Relaxed structures from a DFT study of Al on Ti's site next to interstitial H in TiO2 (P42/mnm)

They can include metastable forms, forms that only their symmetry keeps from distorting, and reference structures, such as a clean host or a free molecule. Many lattices were held, and may come from another functional. Learned potentials proposed many of the starting structures, and made any amorphous part.

A supercell with the defect (1 Al, 1 H, 96 O and 47 Ti atoms, charge +1, net moment 1 μB), relaxed in HSE06:
145
Lattice="0 9.1924 8.8595 9.1924 0 -8.8595 0 9.1924 -8.8595" pbc="T T T"
O 7.795 7.79 -14.761
Ti 9.166 9.156 -14.746
O 8.299 10.08 -13.293
Ti 9.173 4.646 -11.824
O 7.785 7.789 -11.813
Ti 4.55 9.204 -11.81
O 5.98 10.595 -11.805
O 7.783 12.379 -11.816
Ti 9.149 13.764 -11.812
Ti 6.916 6.962 -10.358
O 8.286 5.493 -10.337
O 5.489 8.3 -10.337
H 1.8 9.011 -10.261
O 3.64 10.037 -10.333
O 8.293 10.087 -10.342
Ti 6.821 11.428 -10.34
O 5.491 12.902 -10.334
O 8.295 14.677 -10.335
O 7.791 3.184 -8.866
O 5.993 6.002 -8.855
O 3.209 7.754 -8.853
O 7.787 7.79 -8.863
Ti 4.546 9.14 -8.86
O 5.984 10.597 -8.865
O 3.182 12.374 -8.854
O 7.782 12.377 -8.855
Ti 9.151 13.714 -8.858
O 6.016 15.207 -8.853
Ti 4.636 4.631 -8.768
Ti 9.154 4.608 -8.845
Al 0.008 9.172 -8.785
Ti 2.219 11.409 -7.451
O 8.305 0.877 -7.393
Ti 7 2.211 -7.393
O 5.483 3.705 -7.373
O 3.708 5.472 -7.368
O 8.294 5.492 -7.384
Ti 6.89 6.905 -7.405
Ti 2.232 6.986 -7.382
O 0.899 8.304 -7.393
O 5.494 8.298 -7.379
O 3.684 10.07 -7.384
O 8.29 10.083 -7.399
Ti 6.878 11.504 -7.377
O 5.488 12.892 -7.389
O 8.301 14.685 -7.386
Ti 6.894 16.041 -7.363
Ti 9.173 9.168 -6.033
O 6 1.4 -5.904
O 3.185 3.183 -5.888
O 7.786 3.182 -5.903
Ti 4.533 4.524 -5.924
O 1.403 6 -5.902
O 6.01 6.009 -5.889
O 3.192 7.784 -5.901
O 7.796 7.79 -5.909
Ti 4.632 9.234 -5.905
O 1.397 10.592 -5.903
O 5.995 10.599 -5.906
O 3.194 12.384 -5.906
O 7.78 12.377 -5.908
Ti 4.515 13.702 -5.948
O 6.013 15.204 -5.921
Ti 6.859 6.848 -4.48
O 8.299 10.088 -4.451
Ti 6.898 2.363 -4.447
O 5.494 3.701 -4.419
O 3.705 5.493 -4.42
O 8.3 5.499 -4.422
Ti 2.375 6.911 -4.426
O 0.894 8.301 -4.432
O 5.504 8.304 -4.425
O 3.707 10.089 -4.429
Ti 2.282 11.461 -4.448
Ti 6.937 11.55 -4.426
O 0.895 12.894 -4.432
O 5.497 12.895 -4.429
O 3.706 14.678 -4.434
O 8.293 14.68 -4.428
Ti 2.36 16.117 -4.419
Ti 6.853 16.091 -4.444
O 5.485 17.487 -4.431
Ti 9.191 9.185 -3.137
O 3.184 3.186 -2.957
Ti 4.661 4.667 -2.961
O 6.013 6.012 -2.959
O 3.195 7.786 -2.952
Ti 0.028 9.228 -2.997
Ti 4.624 9.197 -2.951
O 1.405 10.597 -2.959
O 3.2 12.387 -2.958
Ti 4.627 13.818 -3.007
O 5.99 15.192 -2.955
O 3.192 16.96 -2.951
O 1.402 6.003 -2.948
O 7.845 7.84 -2.893
O 6.018 10.587 -2.938
O 7.797 12.368 -2.941
O 1.395 15.194 -2.95
Ti 2.301 2.438 -1.496
O 0.894 3.723 -1.475
O 3.709 5.492 -1.474
Ti 2.264 6.871 -1.476
O 0.897 8.3 -1.482
O 5.494 8.297 -1.474
O 3.708 10.09 -1.478
Ti 2.372 11.548 -1.494
Ti 6.753 11.576 -1.463
O 0.895 12.893 -1.477
O 5.482 12.905 -1.481
O 3.705 14.653 -1.48
Ti 2.316 15.864 -1.464
Ti 6.993 6.967 -1.44
O 8.305 10.073 -1.399
O 1.034 17.597 -1.403
Ti 0.024 9.225 -0.077
O 1.343 1.393 -0.002
Ti 4.627 4.629 -0.028
O 1.402 6.002 -0.003
O 3.195 7.784 0.002
O 7.85 7.834 -0.034
Ti 4.582 9.155 -0.006
O 1.4 10.591 0.002
O 6.006 10.594 -0.006
O 3.191 12.378 0.003
O 1.4 15.181 0.008
O 0.884 3.702 1.478
O 3.703 5.486 1.472
Ti 2.319 6.887 1.481
O 0.897 8.293 1.46
O 5.497 8.306 1.476
O 3.699 10.085 1.478
Ti 2.287 11.443 1.452
O 0.891 12.887 1.48
O 1.407 5.996 2.948
Ti 4.646 9.224 2.943
O 1.395 10.589 2.95
Ti 0.063 4.62 2.957
O 3.191 7.779 2.952
Ti 0.067 13.827 2.951
O 0.906 8.296 4.411
O 3.683 10.078 4.435
Ti 2.258 11.468 4.434
O 0.889 12.893 4.431
O 1.357 10.599 5.933
